the gas-phase ion-pair formation e⁻ + SH(NEtMe) → SH⁻ + NEtMe⁺ (rearranged) + e⁻
functional: B2GP-PLYP-D3(BJ)//ωB97X-D3(BJ)
remark: not checked against measurements
minimum energy thermochemically required for the reaction at 0 K: 5.42 eV

the gas-phase dissociative electron attachment e⁻ + ScCl3(NHMe2) → ScCl3⁻ + HNMe2
functional: PBE0-D3(BJ)//ωB97X-D3(BJ)
remark: not checked against measurements
minimum energy thermochemically required for the reaction at 0 K: -0.07 eV

dissociation of an isolated GaH2Br molecule into GaHBr and H⁻ upon capture of a free electron
functional: PBE0-D3(BJ)//ωB97X-D3(BJ)
remark: not checked against measurements
minimum energy thermochemically required for the reaction at 0 K: 2.56 eV

the gas-phase ion-pair formation e⁻ + CuCp(PF3) → CuCp⁺ + PF3⁻ + e⁻
functional: PBE0-D3(BJ)//ωB97X-D3(BJ)
remark: not checked against measurements
minimum energy thermochemically required for the reaction at 0 K: 9.59 eV

ionizing electron–Sn(SiCl3)Cl3 collision in the gas phase that yields the SnCl3 cation, a neutral SiCl3 fragment and 2 free electrons
functional: r2SCAN-D4//ωB97X-D3(BJ)
remark: not checked against measurements
minimum energy thermochemically required for the reaction at 0 K: 11.12 eV

ion-pair production in the gas phase (e + Rh(CO)(PH3) → PH3⁺ + Rh(CO)⁻ + e)
functional: PBE0-D3(BJ)//ωB97X-D3(BJ)
remark: not checked against measurements
minimum energy thermochemically required for the reaction at 0 K: 10.01 eV

gas-phase dissociative electron attachment e⁻ + Hmmp → CH3OCHC(CH3)2OH⁻ + H, parent molecule: 1-methoxy-2-methyl-2-propanol
functional: PBE0-D3(BJ)//ωB97X-D3(BJ)
remark: not checked against measurements
minimum energy thermochemically required for the reaction at 0 K: 3.73 eV

gas-phase dissociative electron attachment e⁻ + AlH2(nBu) → AlH2 + nBu⁻
functional: B2GP-PLYP-D3(BJ)//ωB97X-D3(BJ)
remark: not checked against measurements
minimum energy thermochemically required for the reaction at 0 K: 3.36 eV

the gas-phase dissociative electron attachment e⁻ + NH2OH → NH2⁻ + OH, parent molecule: hydroxylamine
functional: r2SCAN-D4//ωB97X-D3(BJ)
remark: not checked against measurements
minimum energy thermochemically required for the reaction at 0 K: 1.90 eV

gas-phase dissociative electron attachment e⁻ + hmds → (CH3)3SiN + SiMe3⁻, parent molecule: bis(trimethylsilyl)aminyl radical
functional: ωB97M-V//ωB97X-D3(BJ)
remark: not checked against measurements
minimum energy thermochemically required for the reaction at 0 K: 3.53 eV

the gas-phase dissociative electron attachment e⁻ + Se(CF3) → Se + CF3⁻
functional: ωB97M-V//ωB97X-D3(BJ)
remark: not checked against measurements
minimum energy thermochemically required for the reaction at 0 K: 0.84 eV

electron-impact ion-pair formation from gas-phase Al(OH2) giving H2O⁺ + Al⁻
functional: CCSD(T)//ωB97X-D3(BJ)
remark: not checked against measurements; a structure keeps a stray imaginary mode; the neutral has a lower form
minimum energy thermochemically required for the reaction at 0 K: 12.42 eV

ionizing electron–RhCl(CO)2 collision in the gas phase that yields the RhCl(CO) cation, a neutral CO fragment and 2 free electrons
functional: B2GP-PLYP-D3(BJ)//ωB97X-D3(BJ)
remark: not checked against measurements
minimum energy thermochemically required for the reaction at 0 K: 11.32 eV

gas-phase dissociative electron attachment e⁻ + InMe(SH) → InMe + SH⁻
functional: PBE0-D3(BJ)//ωB97X-D3(BJ)
remark: not checked against measurements
minimum energy thermochemically required for the reaction at 0 K: -0.28 eV

the gas-phase dissociative ionization e⁻ + Si(SiH3)Cl3 → Si(SiH3)Cl2⁺ + Cl + 2 e⁻
functional: CCSD(T)//ωB97X-D3(BJ)
remark: not checked against measurements
minimum energy thermochemically required for the reaction at 0 K: 11.85 eV

gas-phase dissociative electron attachment e⁻ + GaH3(NMe3) → GaH3⁻ + NMe3
functional: PBE0-D3(BJ)//ωB97X-D3(BJ)
remark: not checked against measurements
minimum energy thermochemically required for the reaction at 0 K: 0.69 eV

dissociation of an isolated SnH3(NiPr2) molecule into SnH2(NiPr2) and H⁻ upon capture of a free electron
functional: r2SCAN-D4//ωB97X-D3(BJ)
remark: not checked against measurements
minimum energy thermochemically required for the reaction at 0 K: 2.11 eV

the gas-phase dissociative ionization e⁻ + Sn(vinyl)2 → Sn(vinyl) + C2H3⁺ + 2 e⁻
functional: r2SCAN-D4//ωB97X-D3(BJ)
remark: not checked against measurements
minimum energy thermochemically required for the reaction at 0 K: 11.34 eV

dissociation of an isolated MoHCl2 molecule into MoHCl and Cl⁻ upon capture of a free electron
functional: CCSD(T)//ωB97X-D3(BJ)
remark: not checked against measurements
minimum energy thermochemically required for the reaction at 0 K: 0.40 eV

gas-phase dissociative electron attachment e⁻ + GaH2(OEt) → GaH2⁻ + OEt
functional: B2GP-PLYP-D3(BJ)//ωB97X-D3(BJ)
remark: not checked against measurements; a structure keeps a stray imaginary mode
minimum energy thermochemically required for the reaction at 0 K: 3.01 eV

the gas-phase dissociative ionization e⁻ + TeF5 → TeF4⁺ + F + 2 e⁻
functional: B2GP-PLYP-D3(BJ)//ωB97X-D3(BJ)
remark: not checked against measurements
minimum energy thermochemically required for the reaction at 0 K: 13.88 eV

dipolar dissociation (DD) channel e⁻ + MoOF4 → O⁻ + [MoF4]⁺ + e⁻ (gas phase)
functional: B2GP-PLYP-D3(BJ)//ωB97X-D3(BJ)
remark: not checked against measurements
minimum energy thermochemically required for the reaction at 0 K: 14.21 eV

Pb–Cl bond cleavage on electron attachment to gas-phase PbCl giving Cl⁻ and neutral Pb
functional: PBE0-D3(BJ)//ωB97X-D3(BJ)
remark: not checked against measurements; an atom's spin-orbit lowering may be too small
minimum energy thermochemically required for the reaction at 0 K: -0.21 eV

gas-phase dissociative electron attachment e⁻ + WO2(OMe)2 → WO2(OMe)⁻ + OCH3
functional: ωB97M-V//ωB97X-D3(BJ)
remark: not checked against measurements
minimum energy thermochemically required for the reaction at 0 K: 2.44 eV

gas-phase DEA reaction SiF2ClBr + e⁻ → SiF2Cl⁻ + Br
functional: PBE0-D3(BJ)//ωB97X-D3(BJ)
remark: not checked against measurements
minimum energy thermochemically required for the reaction at 0 K: 1.54 eV

IrI⁺ formation from gas-phase IrI2 (e⁻ + IrI2 → IrI⁺ + I + 2e⁻)
functional: r2SCAN-D4//ωB97X-D3(BJ)
remark: not checked against measurements; includes a large, rough spin-orbit shift
minimum energy thermochemically required for the reaction at 0 K: 11.50 eV

reaction TeO2(OH)2(g) + e⁻ → TeO2(OH)⁺(g, rearranged) + OH(g) + 2e⁻
functional: ωB97M-V//ωB97X-D3(BJ)
remark: not checked against measurements
minimum energy thermochemically required for the reaction at 0 K: 11.96 eV

gas-phase dissociative electron attachment e⁻ + Si(NMe2)(OEt) → Si(NMe2)⁻ + OEt
functional: CCSD(T)//ωB97X-D3(BJ)
remark: not checked against measurements; a ground state's spin is unsure; a structure keeps a stray imaginary mode
minimum energy thermochemically required for the reaction at 0 K: 4.48 eV

ionizing electron–Ni(CO)(PF3) collision in the gas phase that yields the Ni(PF3) cation, a neutral CO fragment and 2 free electrons
functional: B2GP-PLYP-D3(BJ)//ωB97X-D3(BJ)
remark: not checked against measurements
minimum energy thermochemically required for the reaction at 0 K: 10.48 eV

gas-phase dissociative ionization e⁻ + RuMeF3 → RuMeF2⁺ + F + 2 e⁻
functional: r2SCAN-D4//ωB97X-D3(BJ)
remark: not checked against measurements; a ground state's spin is unsure
minimum energy thermochemically required for the reaction at 0 K: 12.85 eV

the gas-phase dissociative ionization e⁻ + Si(NMe2)3 → Si(NMe2)2 + NMe2⁺ + 2 e⁻
functional: B2GP-PLYP-D3(BJ)//ωB97X-D3(BJ)
remark: not checked against measurements; a ground state's spin is unsure; the ion is taken intact, though it has a lower isomer
minimum energy thermochemically required for the reaction at 0 K: 10.84 eV

dipolar dissociation (DD) channel e⁻ + PbH2 → H⁻ + [PbH]⁺ + e⁻ (gas phase)
functional: ωB97M-V//ωB97X-D3(BJ)
remark: not checked against measurements
minimum energy thermochemically required for the reaction at 0 K: 8.65 eV